Calculations on SrAg2GeSi(100) (I4mm) (film 6.6 angstroms in thickness) with GGA-PBEsol yield a surface energy of 1.06 J/m2. With HSE, we obtain for the point defect S_i^{0} in hafnium gallium sulfide HfGaS (P4/nmm) (48-atom supercell, referenced to the pure elements) (remark: doubtful: it includes the strain energy of another functional's geometry) a defect formation energy of 1.46 eV. Calculations on Ba substituting for Sr (site 1 of 2) in SrAuP (P-6m2) (1 in 12) with r2SCAN-L (remark: doubtful: it includes the strain energy of another functional's geometry) yield a substitution energy of 0.00 eV. Calculations on a neutral K vacancy in KTaO3 (R-3) (40-atom cell) with B3LYP (remark: doubtful: the moment doesn't fit the electron count, so bands are partly filled on this k-mesh) yield a computed widest gap near the Fermi level of 5.761 eV, a computed gap between filled and empty levels of 0.000 eV, a net spin moment of the cell of 0.750 μB and a largest spin moment on one atom of 0.061 μB. Measurements on undoped KTaO3 (Pm-3m) find a band gap of 3.4 eV. Calculations on Zn7S2Te5 (R3m) with HISS yield an elastic constant C13 of 32.41 GPa, an elastic constant C33 of 111.8 GPa, an elastic constant C44 of 25.04 GPa and a Poisson's ratio (Hill average) of 0.287. Calculations on K2TlCl3 (Immm) with DFT-LDA yield a computed band gap of 3.72 eV. With PET-MAD-S 1.6+D3(BJ) (machine-learned potential), we obtain for AlSCl (P3m1) a shear modulus (Hill average) of 16.21 GPa, a Young's modulus (Hill average) of 41.32 GPa, an elastic constant C11 of 90.52 GPa, an elastic constant C12 of 30.36 GPa, an elastic constant C13 of 6.03 GPa and an elastic constant C33 of 40.43 GPa. With r²SCAN, we obtain for the point defect V_Sn^{0} in SnGe3Si2N8 (R-3m) (periodic cell with 56 atoms) a net spin moment of the cell of 4 μB and a largest spin moment on one atom of 0.431 μB. Calculations on the cadmium mercury selenide CdHg5Se6 (P31m) with r²SCAN yield a volume of 29.6 Å³/atom. Calculations on intermetallic Ni8Cu3(100) (C2/m) (film 11.3 angstroms in thickness) with GGA-PBEsol yield a mean distance to the nearest neighbour of 2.414 Å, a distance between the film's outermost nuclei of 10.82 Å and a shortest distance between two atoms of 2.367 Å. Calculations on the point defect Cd_Al in intermetallic U3Fe2NiAl3 (P-62m) (1 out of 9) with r²SCAN (remark: doubtful: it includes the strain energy of another functional's geometry) yield a substitution energy of 1.48 eV. Calculations on MgHg3STe3 (Amm2) with r²SCAN yield a bulk modulus of 42 GPa. With HSE, we obtain for the chromium silver sulfide Cr2AgS4 (C2/m) (remark: doubtful: it includes the strain energy of another functional's geometry) an energy of formation of -0.70 eV/atom. With HSE06+D3(BJ), we obtain for the point defect H_i^{0} in palladium telluride PdTe4 (P-1) (periodic cell with 30 atoms) a density of states within about 0.4 eV of the Fermi level of 0.395 states/eV per atom. Calculations on the point defect Ar_i^{0} in indium aluminum selenide InAlSe2 (Cc) (periodic cell with 32 atoms) with B1WC yield a computed widest gap near the Fermi level of 1.027 eV and a computed gap between filled and empty levels of 1.027 eV. With DFT-LDA, we obtain for a neutral Ba vacancy (site 1 of 2) in Ba3TaSn2O9 (P2/m) (30-atom cell) a density of states within about 0.4 eV of the Fermi level of 0.022 states/eV per atom. Calculations on Hf5C4N(001) (I4/m) (film 6.9 angstroms in thickness) with PET-OMat-S (machine-learned potential) yield a surface energy of 1.66 J/m2. With DFT-LDA, we obtain for a (001)-oriented slab of intermetallic YFe4Sn6 (around 9 Å in thickness, indices relative to the ordered structure's axes, outermost Sn exchanged for Pb) a work function of 4.28 eV. With DFT-LDA, we obtain for the point defect V_C^{0} (site 4 of 4) in Sn2Si5C4Ge3 (P1) (periodic cell with 28 atoms) a density of states within about 0.4 eV of the Fermi level of 0.216 states/eV per atom. With PBEsol+DMFT, we obtain for dicobalt boride (Co2B) (I4/mcm) a largest lasting moment of a d shell in the paramagnet of 0.425 μB and a largest instantaneous moment of a d shell of 1.482 μB. Calculations on the point defect Ge_Au in A15 V3Au (1 out of 8) with MS-PBEl (remark: doubtful: it includes the strain energy of another functional's geometry) yield a substitution energy of -1.36 eV. Calculations on intermetallic TaW5(110) (C2/m) (film 12.0 angstroms in thickness) with r2SCAN+SOC yield a density of states within about 0.2 eV of the Fermi level of 0.568 states/eV per atom. With r2SCAN+rVV10, we obtain for the point defect As_Sn in tin titanium oxide Sn2TiO4 (P42/mbc) (1 out of 8) (remark: doubtful) a largest spin moment on one atom of 0.277 μB. Calculations on the point defect Na_Sr (8-fold site) in intermetallic Sr3Mg4La (P4/mmm) (1 out of 12) with r²SCAN yield a lattice constant a of 4.080 Å, a lattice constant c of 16.76 Å, a mean distance from the doped site to its 8 nearest neighbours of 3.349 Å and a change in volume per atom of -1.261 %.